VZrAt₆ [P-31m, No. 162], neutral interstitial Zr (Zrᵢ), 24 atoms per supercell / HSE06+D3(BJ) (remark: doubtful) / theoretical largest gap near EF 0.821 eV
Ca₆Ba [R-3, No. 148], (10-10) slab, 9.5 Å slab / optPBE-vdW / work function Φ 2.82 eV
InTi₃S₆ [P-3m1, No. 164], neutral Ti vacancy defect (Vac_Ti) (site 2 of 2), 30 atoms per supercell, pure elements as reference / r2SCAN+rVV10 / energy of formation 3.62 eV
Tl2MnCl2Br4 [I4/mmm], neutral Cl interstitial, 36-atom cell / r²SCAN / greatest distance moved by any host atom 0.229 Å
RhMnTiHf, (110) slab, about 9 Å thick, with rhenium in place of the outermost manganese / HSE / mean density of states in a window of roughly ±0.2 eV centred on EF 0.410 states/eV per atom
Si₇C₄Ge₃ [R3, No. 146], neutral C vacancy defect (Vac_C) (site 2 of 2), 42 atoms per supercell, pure elements as reference / r²SCAN / energy of formation 2.10 eV
SnPt₃La₂ [P6₃/mmc, No. 194], neutral Pt vacancy defect (Vac_Pt) (next to 3 Pt), 36 atoms per supercell / r²SCAN / mean density of states in a window of roughly ±0.4 eV centred on EF 0.604 states/eV per atom
Zn₃S₂Se [Pm, No. 6], In at the Zn position (In_Zn) (site 4 of 6), site fraction 1/12 / r²SCAN / cell parameter a 6.746 Å / cell parameter along the b axis 3.936 Å / lattice parameter c 9.646 Å / mean distance between the dopant and its 4 nearest neighbours 2.614 Å / change in average atomic volume 3.707 %
CuAgF₆ [R-3, No. 148], Au at the Cu position (Au_Cu), site fraction 1/4 / SCAN+rVV10 / net spin magnetisation per cell 2 μ_B / highest spin moment of any atom 1.046 μ_B
Al₂Au₂Sr [P4/nmm, No. 129], neutral Al-on-Au antisite defect (Al_Au) (5-fold site), 40 atoms per supercell / OFR2 / mean density of states in a window of roughly ±0.4 eV centred on EF 0.445 states/eV per atom
ScRhSi3 [Cmmm], (100) surface, 3.9 Å film / HSE12s / work function Φ 4.62 eV
W₆V₂CN₇ [P3m1, No. 156], S at the N position (S_N) (site 3 of 7), with 14.3% sulfur / LDA / mean density of states in a window of roughly ±0.4 eV centred on EF 0.442 states/eV per atom
KNaTa2O6 [Amm2], Ti substituting for Ta, 1 in 6 / GGA-PBEsol (remark: doubtful) / net spin magnetisation per cell 0.311 μ_B / highest spin moment of any atom 0.031 μ_B
Hf3RhCu2Al3 [P31m] / v2-sregTM / mean density of states in a window of roughly ±0.4 eV centred on EF 0.637 states/eV per atom
Y3ScSi6Ge6 [Cm] / GGA-PBEsol / bulk modulus K 90 GPa
Sc2InSe [P63/mmc], (11-20) surface, 5.4 Å film / HSE / work function Φ 3.33 eV
Al₆GaP₃As₄ [P-1, No. 2], neutral Al vacancy defect (Vac_Al) (next to 3 As and 3 P), 28 atoms per supercell / HSE / mean density of states in a window of roughly ±0.4 eV centred on EF 0.348 states/eV per atom
Zr2Pd9Ge [P4/mmm] / HSE / mean density of states in a window of roughly ±0.4 eV centred on EF 0.165 states/eV per atom
TiPdAu2 [Pmmn], (100) surface, 4.7 Å film / PBEsol+DMFT / maximum PM-phase persistent d-shell moment 0.314 μ_B / largest instantaneous d-shell moment m_inst 1.670 μ_B / mass enhancement factor 1.264
Hf2CoCu3Al2 [P3m1], Cd substituting for Cu (next to 3 Al, 3 Co, 1 Cu and 4 Hf), 1 in 12 / r²SCAN / cell parameter a 4.157 Å / lattice parameter c 8.033 Å / mean distance between the dopant and its 11 nearest neighbours 2.757 Å / change in average atomic volume 1.941 %
Ag₄Br₃I [I-42m, No. 121], neutral I vacancy defect (Vac_I), 32 atoms per supercell / RS-DDH (remark: doubtful) / net spin magnetisation per cell 1 μ_B
AlInZr₆ [Pm-3, No. 200], neutral In vacancy defect (Vac_In), 32 atoms per supercell, pure elements as reference / r²SCAN / energy of formation 3.79 eV
Cd4MgHgZn2Te8 [Imm2] / HSE / theoretical band gap Eg 1.49 eV
Ni6GaAl5 [Cmmm] / MACE-MPA-0 (machine-learned potential) / lowest optical phonon frequency at Γ (imaginary shown as negative) 86.97 cm⁻¹